First-principles data

- free-standing β-Ga2O3 (100) slab (C2/m phase) with 6 cation layers, indexed on a 12.2 × 3.0 × 5.8 Å cell, 2×1 cell, bare, doped with 1 In for Ga per 35 Å² cell, dopants in the outermost cation layer: one-shot HSE06 on r2SCAN+rVV10 orbitals and geometries (remark: not checked against measurements) solution energy (taking up bixbyite In2O3 and giving off β-Ga2O3) -0.100 eV per In